- In-Ga-Zn oxide (amorphous, 3:1:1 metal atomic ratio), O atom (bonded to 3 In and 1 Ga; 3.68 Å from the defect) at an O vacancy (charge +2; the missing O was bonded to 3 In; nearest metals In at 2.6 Å, In at 2.6 Å, In at 2.7 Å, In at 3.1 Å and In at 3.5 Å): HSE06 on r2SCAN geometries (remark: such values missed their lab check; a learned potential made the glass; the sign means little, as η is near 1) quadrupole coupling C_Q of ¹⁷O 1.62 MHz
- amorphous InGaZnO4, O atom (bonded to 1 Ga and 3 Zn; 3.30 Å from the defect) at an O vacancy (charge 0; the missing O was bonded to 1 Ga and 2 Zn; nearest metals Ga at 1.5 Å, Zn at 1.5 Å, Zn at 2.2 Å, Ga at 3.2 Å and Ga at 3.6 Å): DFT (r2SCAN) (remark: such values missed their lab check; a learned potential made the glass) quadrupole coupling C_Q of ¹⁷O -3.18 MHz, field-gradient asymmetry η 0.59
- In-Ga-O in the amorphous phase (In:Ga at. ratio 3:1), O atom (bonded to 4 In at 2.14 to 2.35 Å), non-defective cell, melt-quench realization 1: DFT (r2SCAN) (remark: such values missed their lab check; a learned potential made the glass) quadrupole coupling C_Q of ¹⁷O -2.02 MHz, field-gradient asymmetry η 0.69
- amorphous In-Ga-Zn oxide (In:Ga:Zn = 1:1:2), O atom (bonded to 1 Ga and 3 Zn at 1.84 to 2.07 Å), defect-free, quenched sample 3: HSE06 on r2SCAN geometries (remark: such values missed their lab check; a learned potential made the glass; the sign means little, as η is near 1) quadrupole coupling C_Q of ¹⁷O 1.94 MHz
- In-Ga-Zn oxide (amorphous, 10:1:1 metal atomic ratio), O atom (bonded to 3 In and 1 Ga; 3.41 Å from the defect) at an O vacancy (charge 0; the missing O was bonded to 4 In; nearest metals In at 2.0 Å, In at 2.0 Å, In at 2.5 Å, In at 3.0 Å and Zn at 3.4 Å): HSE06 on r2SCAN geometries (remark: such values missed their lab check; a learned potential made the glass; it may ionize in a larger cell) quadrupole coupling C_Q of ¹⁷O 2.00 MHz
- amorphous In-Ga-Zn oxide (In:Ga:Zn = 4:1:1), O atom (bonded to 2 In and 1 Ga; 3.09 Å from the defect) at an O vacancy holding one H (charge -1; as H on metal; the missing O was bonded to 1 In and 2 Ga; nearest metals Zn at 1.7 Å, In at 1.8 Å, In at 2.3 Å, In at 2.4 Å and Ga at 3.5 Å): HSE06 on r2SCAN geometries (remark: such values missed their lab check; a learned potential made the glass; metals trap two of the electrons, and in HSE06 such forms are almost never as stable as charge +1) quadrupole coupling C_Q of ¹⁷O 3.85 MHz
- amorphous In-Ga-Zn oxide (In:Ga:Zn = 1:1:4), O atom (bonded to 1 In and 3 Zn; 3.59 Å from the defect) at an O vacancy holding one H (charge -1; as H on metal; the missing O was bonded to 1 In, 1 Ga and 1 Zn; nearest metals Ga at 2.0 Å, In at 2.1 Å, Zn at 2.4 Å, In at 3.2 Å and Zn at 3.5 Å): HSE06 on r2SCAN geometries (remark: such values missed their lab check; a learned potential made the glass; it may ionize in a larger cell; metals trap two of the electrons, and in HSE06 such forms are almost never as stable as charge +1) quadrupole coupling C_Q of ¹⁷O -2.42 MHz
- Ga-Zn-O in the amorphous phase (Ga:Zn at. ratio 2:1), O atom (bonded to 2 Ga and 1 Zn; 3.80 Å from the defect) at an O vacancy (charge 0; the missing O was bonded to 3 Ga; nearest metals Ga at 1.4 Å, Ga at 1.6 Å, Ga at 2.3 Å, Ga at 3.4 Å and Zn at 3.4 Å): DFT (r2SCAN) (remark: such values missed their lab check; a learned potential made the glass) quadrupole coupling C_Q of ¹⁷O 5.16 MHz, field-gradient asymmetry η 0.42
- In-Ga-Zn oxide (amorphous, 2:2:1 metal atomic ratio), O atom (bonded to 2 In and 1 Ga at 1.87 to 2.16 Å), non-defective cell, melt-quench realization 1: HSE06 on r2SCAN geometries (remark: such values missed their lab check; a learned potential made the glass) quadrupole coupling C_Q of ¹⁷O 5.37 MHz
- In-Zn-O in the amorphous phase (In:Zn at. ratio 1:3), O atom (bonded to 4 Zn; 3.39 Å from the defect) at an O vacancy (charge +2; the missing O was bonded to 2 In and 2 Zn; nearest metals In at 2.1 Å, Zn at 2.6 Å, Zn at 2.6 Å, In at 2.7 Å and Zn at 3.2 Å): DFT (r2SCAN) (remark: such values missed their lab check; a learned potential made the glass; includes a lasting rearrangement of the glass) quadrupole coupling C_Q of ¹⁷O 4.16 MHz, field-gradient asymmetry η 0.16
- In-Ga-Zn oxide (amorphous, 2:1:1 metal atomic ratio), O atom (bonded to 3 In and 1 Zn; 3.82 Å from the defect) at an O vacancy (charge +2; the missing O was bonded to 1 In and 2 Ga; nearest metals In at 2.0 Å, Ga at 2.6 Å, Ga at 2.7 Å, Zn at 3.1 Å and Zn at 3.3 Å): HSE06 on r2SCAN geometries (remark: such values missed their lab check; a learned potential made the glass; the sign means little, as η is near 1) quadrupole coupling C_Q of ¹⁷O 2.67 MHz
- amorphous Ga₂O₃, O atom (bonded to 3 Ga at 1.86 to 1.96 Å) (the lower in coupling of 2 such), non-defective cell, melt-quench realization 3: LAK on r2SCAN geometries (remark: such values missed their lab check; a learned potential made the glass) quadrupole coupling C_Q of ¹⁷O 4.56 MHz
- In-Ga-Zn oxide (amorphous, 2:1:2 metal atomic ratio), O atom (bonded to 1 In, 1 Ga and 1 Zn; 1.57 Å from the defect) at interstitial H (charge -1; as a hydroxyl; nearest metals Zn at 2.3 Å, Ga at 2.5 Å, Ga at 2.5 Å, Zn at 2.6 Å and Zn at 2.8 Å): HSE06 on r2SCAN geometries (remark: such values missed their lab check; a learned potential made the glass; metals trap two of the electrons, and in HSE06 such forms are almost never as stable as charge +1) quadrupole coupling C_Q of ¹⁷O -3.66 MHz
- amorphous In-Ga oxide (In:Ga = 1:1), O atom (bonded to 2 Ga; 2.83 Å from the defect) at interstitial H (charge -1; as a hydroxyl; nearest metals Ga at 2.3 Å, In at 2.5 Å, In at 2.8 Å, In at 3.1 Å and In at 3.4 Å): LAK on r2SCAN geometries (remark: such values missed their lab check; a learned potential made the glass; metals trap two of the electrons, and in HSE06 such forms are almost never as stable as charge +1; includes a lasting rearrangement of the glass; the sign means little, as η is near 1) quadrupole coupling C_Q of ¹⁷O 4.87 MHz
- Ga-Zn-O in the amorphous phase (Ga:Zn at. ratio 1:1), O atom (of a hydroxyl; neighbours Ga at 1.85 Å (which has 4 O), Ga at 1.88 Å (4 O); H at 1.028 Å; 1.03 Å from the defect) at interstitial H (charge +1; as a hydroxyl; nearest metals Ga at 2.4 Å, Ga at 2.5 Å, Ga at 2.5 Å, Zn at 2.6 Å and Zn at 2.7 Å): LAK on r2SCAN geometries (remark: such values missed their lab check; a learned potential made the glass) quadrupole coupling C_Q of ¹⁷O 6.26 MHz, field-gradient asymmetry η 0.34
- In-Zn-O in the amorphous phase (In:Zn at. ratio 5:1), O atom (bonded to 3 In and 1 Zn at 1.91 to 2.23 Å), non-defective cell, melt-quench realization 2: r2SCAN with semicore states (remark: such values missed their lab check; a learned potential made the glass) quadrupole coupling C_Q of ¹⁷O -1.27 MHz